DFT results

At the HSE06 ΔSCF level, an O atom (bonded to 1 Si at 1.68 Å, 1 Ga at 1.90 Å and 1 Zn at 2.07 Å; bonded to the added Si; 3.7 Å into the amorphous InGaZn4O7 from the interface) at Si on Zn's site with added H (charge +3; 2.3 Å into the amorphous InGaZn4O7 from the interface) in a stack of a-Al2O3 on a-InGaZn4O7 (remark: atoms' shifts narrowly missed their lab check; one small model of the interface; includes a wider rearrangement of the stack) shows a core-level O 1s binding-energy shift (relative to the same atom without the defect) of 2.28 eV.
At the DFT-PBEsol level, the In solute–vacancy exchange jump into a neighboring Rh site of Rh (Fm-3m, #225) (jump vector (0, 0.5, 0.5) in fractional coordinates, jump length 2.69 Å) (remark: not checked against measurements) shows an energy barrier of 0.77 eV.
According to r2SCAN + Boltzmann transport with a constant relaxation time, Sn4Ir (Ccce, #68) (structure optimized with r2SCAN, axes chosen so that b > a > c) (remark: this method missed its lab check on Hall coefficients for a constant mean free path) has an ordinary weak-field Hall coefficient at 295 K (negative if electron-like) (field along a) of 3.18 ×10⁻¹⁰ m³/C, an ordinary weak-field Hall coefficient at 295 K (negative if electron-like) (field along b) of 6.48 ×10⁻¹⁰ m³/C, an ordinary weak-field Hall coefficient at 295 K (negative if electron-like) (field along c) of 5.64 ×10⁻¹⁰ m³/C and an ordinary weak-field Hall coefficient at 295 K (negative if electron-like) (averaged over directions) of 5.10 ×10⁻¹⁰ m³/C.
According to rev-vdW-DF2, dissociation of adsorbed Ru(cyclo[C(CH2CH3)CCHCHCH]) into Ru* and cyclo[C(CH2CH3)CCHCHCH]* on Ru(10-15) (remark: this method puts whole depositions too far uphill) has a reaction energy (each species adsorbed separately) of 0.02 eV.
According to r2SCAN+rVV10, SiMe3(NEt2) adsorbed on amorphous HfO2 with 6.7 OH per nm² (coverage 0.84 per nm², intact) (remark: one small patch, and a learned potential made the glass) has a shortest bond from adsorbate H to surface Hf of 2.71 Å, a shortest hydrogen bond (O-H···N, from the surface's H to the acceptor) of 1.88 Å, a largest change in Si-N bond length on adsorption of 0.040 Å and a largest change in C-N bond length on adsorption of 0.020 Å.
According to HSE06 ΔSCF on r2SCAN geometries, a Zn atom (neighbours O at 1.96, 1.97, 1.97 and 2.38 Å; nearest metal In at 3.04 Å; 2.77 Å from the defect) at an O vacancy (charge +2; the missing O was bonded to 1 Ga and 2 Zn; nearest metals Zn at 2.2 Å, Ga at 2.5 Å, Zn at 2.8 Å, Ga at 3.1 Å and Ga at 3.5 Å) in amorphous InGaZnO4 (remark: not checked against measurements; a learned potential made the glass; without the cell's charged background, about 0.2 eV higher per unit of positive charge) has a core-level Zn 2p binding-energy shift (relative to its element's mean in the defect-free film) of 0.61 eV.
At the r2SCAN-D4//ωB97X-D3(BJ) level, gaseous Ti(NMe2) (name: (dimethylamido)titanium) (remark: not checked against measurements; a ground state's spin is unsure) shows an adiabatic ionization energy of 5.86 eV, a vertical electron affinity of 0.45 eV and an adiabatic electron affinity of 0.48 eV.
At the DFT (r2SCAN) level, wurtzite GaN doped with 16.7% Lu on the cation sites ((0001) film, biaxial strain ε = -3%, one quasi-random cation arrangement in a Ga40Lu8N48 cell) (remark: not checked against measurements) shows a static permittivity perpendicular to c (at fixed strain) of 9.58 and a static permittivity along c (at fixed strain) of 11.02.
At the r2SCAN+rVV10 level, one Ni atom on free-standing monolayer 1H-MoS2 with one Mo vacancy (where it lands) (remark: this method missed its lab check) shows a distance from the sheet's mid-plane of 0.22 Å.
According to ωB97M-V/SMD//B3LYP-D4, the first transition state in the aqueous cleavage of the Si-O bond of Si(OSiH3)3-OH (a cluster model of SiO2) by OH⁻ (3 further explicit waters, etchant at 1 mol/L, associative path; at this point: Si-O forms and 2 H transfers) has a Si-O Wiberg bond order (bond to the leaving group) of 0.79, an intrinsic atomic orbital charge on the central Si of 1.87 e, an intrinsic atomic orbital charge on the leaving O of -0.94 e and a Si-O Wiberg bond order (forming bond) of 0.29.
According to transition-state theory on r2SCAN+rVV10, H2 adsorbed on OH-terminated a-Al2O3 (7.2 groups/nm²) following O–H* + Mo[N(CH3)2]4(g) → O–Mo[N(CH3)2]3* + HN(CH3)2(g) (1.11 nm² supercell, gas pressure 10 Pa) (remark: not checked against measurements; a structure isn't fully relaxed; its electronic state is in doubt; one patch of a glass that a learned potential made; the precursor's own reaction is doubtful; the slab has a lower form) has a log10 of the equilibrium fractional coverage by the intact molecule, ignoring reactions (250 °C) of -8.8.
According to transition-state theory on HSE06-D3(BJ)//r2SCAN+rVV10, the reaction O-[C3H9Si]* + Hf(NO3)4 → O-Hf(NO3)3* + [C3H9Si]NO3 at a full inhibitor layer of (dimethylamino)trimethylsilane (bound by SiMe3(NMe2) + H* → SiC3H9* + C2H7N; 2.8 per nm²), less one molecule per cell, on OH-terminated amorphous SiO2 (4.1 OH nm⁻²) (1.45 nm² supercell, gas pressure 10 Pa) (remark: not checked against measurements; one patch of a glass that a learned potential made; the slab has a lower form; with estimated vibrations) has a log10 of the rate constant of the reaction from the adsorbed state in s⁻¹ (250 °C) of -7.5.
According to harmonic transition-state theory on rev-vdW-DF2, Cl* + SiH4* → HCl* + SiH3* on Si-terminated CoSi2(111) (remark: this method missed its lab check on barriers; an adsorbed state has a lower form, perhaps behind a barrier; only an estimate, as no saddle converged) has a log10 of the forward rate constant in s⁻¹ (200 °C, per site at unit coverages) of 7.0, a log10 of the forward rate constant in s⁻¹ (300 °C, per site at unit coverages) of 7.9 and a log10 of the forward rate constant in s⁻¹ (400 °C, per site at unit coverages) of 8.5.
At the harmonic transition-state theory on r2SCAN+rVV10//rev-vdW-DF2 level, the dissociation of adsorbed SiFI into adsorbed SiF and I on the Ni/Si-terminated NiSi(111) surface (remark: the same calculation in rev-vdW-DF2 missed its lab check on barriers; the saddle has no imaginary mode on a rigid slab; the surface itself rearranges; the saddle is mainly another motion than the bond's breaking) shows a log10 of the backward rate constant in s⁻¹ (300 °C, per site at unit coverages) of 5.2.
At the rev-vdW-DF2 level, the reaction Ir(acac)3(g) + 9/2 N2H4(g) → Ir(s) + 9 HCN(g) + 6 CO(g) + 15 H2(g) (acac: acetylacetonate) (remark: this method missed its lab check, putting depositions too far uphill) shows an electronic reaction energy of 19.59 eV, a reaction free energy with each gas at 1 bar (200 °C) of -1.37 eV, a reaction free energy with each gas at 1 bar (300 °C) of -4.84 eV and a reaction free energy with each gas at 1 bar (400 °C) of -8.34 eV.
According to PBE0-D3(BJ), the gas-phase reaction BH2(OtBu) → BH + tBuOH (remark: not checked against measurements; the saddle lies below the separated products) has an activation enthalpy at 298 K (one step) of 440.2 kJ/mol and an activation entropy at 298 K and 1 bar (one step) of 14 J/(mol K).